Within ωB97X-D3(BJ), gaseous AsS⁺ (singlet, cation of: arsenic monosulfide) is found to have a net Hirshfeld charge on the As atom of 0.74 e and a net Hirshfeld charge on the S atom of 0.26 e.
gaseous AsEt⁻ (doublet, anion of: ethylarsenic) was studied in ωB97X-D3(BJ), where its net Hirshfeld charge on the As atom equals -0.66 e, its Hirshfeld partial charge on the ethyl (Et) ligand equals -0.34 e, its Hirshfeld ρs(As) equals 0.91 and its Hirshfeld spin population on the ethyl ligand equals 0.09.
Within ωB97X-D3(BJ), gaseous AsO(OH)2 (name: dihydroxooxoarsenic) is found to have a net Hirshfeld charge on the As atom of 0.54 e, a Hirshfeld charge of the lone O atom attached to the central As atom of -0.35 e, a lowest charge on any coordinated OH group from Hirshfeld population analysis of -0.10 e, a maximum Hirshfeld group charge q(OH) of an individual hydroxo ligand of -0.09 e, a Hirshfeld ρs(As) of 0.40 and a spin population (Hirshfeld) of the terminal oxygen attached to the central arsenic of 0.41.
gaseous AsF5 (name: arsenic pentafluoride) was studied in ωB97X-D3(BJ), where its net Hirshfeld charge on the As atom equals 0.76 e, its algebraically smallest Hirshfeld charge of an individual fluorine atom equals -0.18 e and its most positive Hirshfeld charge on a single F atom equals -0.14 e.
gaseous As(SiH3)3⁻ (doublet, anion of: tris(silyl)arsine) was studied in ωB97X-D3(BJ), where its net Hirshfeld charge on the As atom equals -0.29 e, its least positive Hirshfeld charge on one silyl ligand equals -0.39 e, its most positive Hirshfeld charge on one silyl ligand equals -0.15 e, its Hirshfeld ρs(As) equals 0.30, its lowest Hirshfeld spin population on one silyl ligand equals 0.07 and its highest Hirshfeld spin population on one silyl ligand equals 0.57.
Within ωB97X-D3(BJ), gaseous AsFBr2⁻ (doublet, anion of: dibromofluoroarsine) is found to have a net Hirshfeld charge on the As atom of 0.17 e, a net Hirshfeld charge on the F atom of -0.23 e, a Hirshfeld charge q(Br) per atom of -0.47 e, a Hirshfeld ρs(As) of 0.81, a Hirshfeld ρs(F) of 0.07 and a Hirshfeld spin population on each Br atom of 0.06.
gaseous AsEt2⁻ (singlet, anion of: diethylarsenic) was studied in ωB97X-D3(BJ), where its net Hirshfeld charge on the As atom equals -0.44 e and its Hirshfeld charge on each ethyl group equals -0.28 e.
Within ωB97X-D3(BJ), gaseous AsH2(tBu)⁺ (doublet, cation of: (tert-butyl)arsine) is found to have a net Hirshfeld charge on the As atom of 0.51 e, a partial charge (Hirshfeld) per terminal H on the central As of 0.07 e, a tBu group charge (Hirshfeld) of 0.35 e, a Hirshfeld ρs(As) of 0.75, a Hirshfeld Nα − Nβ for each terminal H on the central As of 0.03 and a Hirshfeld spin population on the tert-butyl ligand of 0.18.
gaseous AsOBr⁻ (doublet, anion of: bromooxoarsenic) was studied in ωB97X-D3(BJ), where its net Hirshfeld charge on the As atom equals -0.06 e, its net Hirshfeld charge on the O atom equals -0.50 e, its net Hirshfeld charge on the Br atom equals -0.44 e, its Hirshfeld ρs(As) equals 0.70, its Hirshfeld ρs(O) equals 0.26 and its Hirshfeld ρs(Br) equals 0.05.
Within ωB97X-D3(BJ), gaseous AsF4⁻ (singlet, anion of: arsenic tetrafluoride) is found to have a net Hirshfeld charge on the As atom of 0.29 e, an algebraically smallest Hirshfeld charge of an individual fluorine atom of -0.38 e and a most positive Hirshfeld charge on a single F atom of -0.26 e.
Within ωB97X-D3(BJ), gaseous As(OH) (name: hydroxoarsenic) is found to have a net Hirshfeld charge on the As atom of 0.12 e, a Hirshfeld (stockholder) charge of coordinated OH of -0.12 e, a Hirshfeld ρs(As) of 1.80 and a Hirshfeld ρs(OH ligand) of 0.20.
Within ωB97X-D3(BJ), gaseous AsH2Me⁺ (doublet, cation of: methylarsine) is found to have a net Hirshfeld charge on the As atom of 0.59 e, a partial charge (Hirshfeld) per terminal H on the central As of 0.09 e, a methyl ligand charge (Hirshfeld) of 0.22 e, a Hirshfeld ρs(As) of 0.81, a Hirshfeld Nα − Nβ for each terminal H on the central As of 0.04 and a methyl Hirshfeld spin population of 0.11.
gaseous As(OMe)3 (name: trimethoxyarsine) was studied in ωB97X-D3(BJ), where its net Hirshfeld charge on the As atom equals 0.44 e, its minimum Hirshfeld fragment charge q(OMe) of one methoxo ligand equals -0.15 e and its most positive Hirshfeld partial charge on a single methoxide ligand equals -0.14 e.
gaseous AsH(tBu)⁻ (singlet, anion of: (tert-butyl)hydridoarsenic) was studied in ωB97X-D3(BJ), where its net Hirshfeld charge on the As atom equals -0.52 e, its Hirshfeld charge of the lone H atom attached to the central As atom equals -0.09 e and its tBu group charge (Hirshfeld) equals -0.39 e.